Simulation summary

## Ta2VC3 in P-3m1
GGA-PBE results
remark: without LO-TO splitting
highest optical phonon frequency at Γ: 659 cm-1

## HfZr2N3 in Immm, #71
GGA-PBEsol results
E_f: -1.92 eV/atom

## K2Na2H4Se3S in Cm, #8
mBJ results
hole conductivity effective mass (directional harmonic mean): 1.418 m_0

## rutile HfO2
PBE+rVV10L results
calculated largest spacing between adjacent energy levels near the Fermi level: 3.817 eV
calculated HOMO-LUMO gap: 3.817 eV
measured: HfO2 (phase not stated): band gap = 5.6 eV

## GeSc2Te2S2 in I-4m2
PW91 results
remark: doubtful: it includes the strain energy of another functional's geometry
E_f: -0.94 eV/atom

## MgCdCl4 in C2/m, #12
PET-OMAD-S+D3(BJ) (machine-learned potential) results
E_f: -1.58 eV/atom

## HfSeTe in P3m1, #156, 2D sheet, layer count 2
PBE+D3(BJ) results
cleavage energy: 0.48 J/m^2

## Ga3AlN2As2 in Cmm2, #35, neutral N on the As site, supercell of 32 atoms
PBE+D3(BJ) results
N(E) within ~0.4 eV of EF: 0.099 states/eV per atom